DFT results

Cl3CuSn (Pm) by RS-DDH => theoretical minimum vertical band gap 4.112 eV
BrCl5Cs2Pb (I4mm) by GGA-PBEsol => theoretical minimum vertical band gap 0.997 eV
Pb5STe4 (R-3m) by HSE06 => theoretical minimum vertical band gap 1.080 eV, mh* (harmonic average over directions) 0.142 m_e
Br5ClCs2Zr (I4mm) by vdW-DF-cx => theoretical minimum vertical band gap 2.621 eV
C18H14O2Se2 (P-1), -1.5% biaxial strain in the (010) plane by HSE06+D3(BJ) => theoretical minimum vertical band gap 1.466 eV, mh* (harmonic average over directions) 1.217 m_e
C4Cl3CoO4Pb (R3), lattice parameters set to C4Cl3CoO4Sn values by HSE06+D3 => theoretical minimum vertical band gap 3.560 eV
AlAs3BGa (Cm) by AK13 => theoretical minimum vertical band gap 1.585 eV
CuHgLiS4Si (I-4) by GGA-PBEsol => theoretical minimum vertical band gap 0.961 eV
NS2 (P42nm), at 8 GPa by HSE06+D3(BJ) => theoretical minimum vertical band gap 1.701 eV
Pb3O4 (Pbam) by optB88-vdW => theoretical minimum vertical band gap 1.632 eV
Ag2Se3Si (P21/c) by HSE06 => theoretical minimum vertical band gap 1.857 eV
In6WO12 (R-3), +1.5% biaxial strain in the (11-20) plane by r²SCAN => theoretical minimum vertical band gap 2.616 eV